Computed values

We ran DD-r2SCAN on S_O in alpha-aluminum oxide (space group R-3c) (net spin moment: 1 μB for charge +3, 0 μB for charge +2, metastable defect configuration for charge +2) (remark: it has rearranged away from the named sites; one charge is never the lowest (negative U); one vibration describes it poorly; the carrier changes its orbital on the way; such barriers missed their lab check, and real ones can be far lower) and found that its Marcus-theory energy barrier to electron capture, initial charge +3 is 2.37 eV.
We ran LAK on r2SCAN geometries on a Ga atom (neighbours O at 1.84, 1.86, 1.87 and 1.89 Å; nearest metal Ga at 3.07 Å; 6.39 Å from the defect) at an O vacancy holding one H (charge 0; as H on metal; the missing O was bonded to 1 In and 2 Zn; nearest metals Zn at 1.9 Å, In at 2.4 Å, Zn at 2.9 Å, Ga at 3.1 Å and Ga at 3.4 Å) in amorphous InGaZnO4 of low density (5.24 g/cm³) (remark: a learned potential made the glass; the structure isn't a minimum in HSE06; this form is never the stable one in HSE06) and found that its s-channel spin population in the atom's projector augmented-wave sphere is 0.002 electrons, its p-orbital spin population in the atom's PAW sphere is 0.002 electrons and its d component of the site-projected spin magnetisation (PAW sphere) is 0.001 electrons.
We ran r2SCAN+rVV10 on a loss peak (mostly the scissor of NH2 bonded to Si) in the infrared difference spectrum (after less before, reacting groups only, field normal to the surface, 20 cm-1 line width) of the step N-H* + SiMe3(NMe2) → N-SiMe3* + HNMe2 on Si(100)-(2×1):H,NH₂ (one of each per dimer, NH₂ at the same end of every dimer in a row) (slab model with a cell area of 1.2 nm²) (remark: the product may have lower forms) and found that its harmonic vibrational frequency is 1567 cm-1.
We ran hybrid DFT (HSE06) on interstitial C in BN (space group F-43m) (with the pure elements as reservoirs) (remark: a lower state may be missing; not checked against measurements) and found that its formation energy in the -2 charge state with the Fermi level at the valence band maximum is 20.30 eV.
We ran PBE0-D3(BJ)/SMD//B3LYP-D4 on the reaction SiF₃-OSi(CH₃)₃ + OH⁻ (aqueous Si–O cleavage, cluster model for silylated oxides or low-k films) (3 additional explicit water molecules, 1 M etchant, associative mechanism) (remark: this method missed its lab check) and found that its ΔG‡ at 25 °C (maximum rise in G from the reactants or any prior minimum) is 73.3 kJ/mol and its log10(k_Eyring/s⁻¹) per bond at 25 °C with 1 mol/L etchant is -0.1.
We ran PBEsol (partly with r2SCAN force constants) + T-matrix and Boltzmann transport on Nb_C in zinc blende silicon carbide (charge state +3, off-site Nb (interstitial–vacancy-like), free-carrier scattering neglected, defect concentration 1×10²⁰ cm⁻³) (remark: the same calculation in r2SCAN missed its lab check on dopants that give free carriers; the defect's scattering is probably a little low; may not be converged in the phonon mesh) and found that its lattice contribution to the thermal conductivity at 200 K is 190 W m⁻¹ K⁻¹, its lattice contribution to the thermal conductivity at 400 K is 113 W m⁻¹ K⁻¹ and its lattice contribution to the thermal conductivity at 600 K is 84.5 W m⁻¹ K⁻¹.
We ran PBE0-D3(BJ)//ωB97X-D3(BJ) on the product complex (PC) for the silylation Hf(CH₃O)₄(g) + SiH₄(g) → Hf(CH₃O)₃(SiH₃)(g) + CH₃OH(g) (spin multiplicity 1) (remark: not checked against measurements) and found that its enthalpy relative to the separated reactants at 298 K is 92.7 kJ/mol.
When an O atom (bonded to 4 In at 2.14 to 2.21 Å) in a-InGaZnO (In:Ga:Zn = 4:1:1) (melt-quench model no. 2, without defects) is calculated with DFT (r2SCAN) (remark: such values missed their lab check; a learned potential made the glass), the ¹⁷O NMR quadrupolar coupling parameter C_Q is 0.93 MHz and the electric field gradient asymmetry parameter is 0.43.
When the reaction Si-O + HF → Si-F + H-O of one molecule with one Si-O bond in organosilicate glass (SiCOH) with CH3/Si = 2/3 (Si₂₇C₁₈O₄₅H₅₄ model) (a single typical 1.63 Å bond between the attacked Si (bound to 3 O, 1 C) and the leaving O (bound to 2 Si, bond angle 145°)) is calculated with transition-state theory on r2SCAN+rVV10 (remark: not checked against measurements; the glass is a bond-switching model; may be several orders of magnitude too high; no tunnelling or back reaction), the log10 of the first-order rate constant in s⁻¹ at 25 °C for a molecule adjacent to the bond is -10.0 and the common logarithm of the rate per bond in s⁻¹ at sorption equilibrium with 1 bar of gas at 25 °C is -10.5.
We ran DFT (r2SCAN) on Cu at the Σ9 (221)[1-10] symmetric tilt grain boundary in bcc Mo (one solute atom per 0.89 nm²) (remark: not checked against measurements) and found that its E(solute at its most stable site on either fracture surface) − E(solute on a substitutional site in bulk Mo) is -1.58 eV.
When a free-standing 0.75 nm thick (001) film of TiSi (space group Pnma) (12 atomic layers, both faces Si/Ti-terminated and cut 1.13 Å above the next Si/Ti layer) is calculated with RPBE on rescaled r2SCAN geometries (remark: not checked against measurements), the excess energy with respect to bulk at 0 K is 0.430 eV/atom and the surface excess energy based on nominal area at 0 K is 1.71 J m⁻².
When a free-standing (111) slab of polar orthorhombic (Pca21) Hf₀.₅Zr₀.₅O₂ with 6 cation layers (polar c axis, alternating Hf and Zr planes, 1×2 supercell, 2 OH⁻ adsorbed on the positive surface and 2 H⁺ on the negative surface per 91 Å² cell) is calculated with r2SCAN+rVV10 (remark: not checked against measurements; sensitive to the arrangement of H; the k-mesh can miss a band edge), the electron affinity from the bulk CBM at the positive polar surface is 2.48 eV and the electron affinity χ of the negatively poled surface, referenced to the bulk conduction band minimum is 1.83 eV.
We ran ωB97X-D3(BJ) on the gas-phase protolysis CoCp2 + CH3OH → Co(CH3O)Cp + CpH and found that its newly formed Co–O bond distance in product 1 is 1.77 Å, its Mayer bond index for the Co-O bond formed in the first product is 0.96, its partial atomic charge (Hirshfeld) on Co in product 1 is 0.37 e, its distance between the newly bonded H and C atoms in the second product is 1.11 Å and its Mayer bond order of the new H-C bond in the second product is 0.92.
When a surface O atom (bonded to H and Si, and to Hf of the adsorbate; donating an H bond to Cl; level with the adsorbate-free surface's top heavy atom; one of 2 alike) beside the adsorbed product of the step O-H* + HfCl4 → O-HfCl3* + HCl on α-quartz SiO2(10-10) with 7.6 vicinal silanols per nm² (coverage 0.76 per nm²) is calculated with r2SCAN+rVV10 (remark: the product may have lower forms), the bond distance R(O–H) is 0.97 Å, the bond distance R(O–Si) is 1.64 Å, the distance from surface O to the bonded Hf atom of the adsorbate is 2.55 Å and the H-bond distance between its own H and the accepting Cl atom is 2.28 Å.
When the etch reaction 1/2 Y2O3(s) + 3 H(Me2amd)(g) → Y(Me2amd)3(g) + 1.5 H2O(g) (Me2amd = N,N'-dimethylacetamidinate) of bulk crystalline Y₂O₃ (space group Ia-3) is calculated with ωB97M-V//r2SCAN+rVV10 (remark: only r2SCAN+rVV10 has a lab check's verdict), the energy change of the overall reaction per etched atom is 2.20 eV.
When a (100) superlattice of anatase TiO2 and ZrO2 (2 and 1 cation planes in turn, stress-free, space group C2/m, the ideal anatase cell's axes) is calculated with r2SCAN+rVV10 (remark: not checked against measurements), the lattice parameter a is 3.851 Å, the unit cell parameter b is 3.864 Å, the lattice constant c is 9.924 Å, the V per formula unit is 36.92 Å3 and the largest departure of a unit-cell angle from 90° is 0.5 °.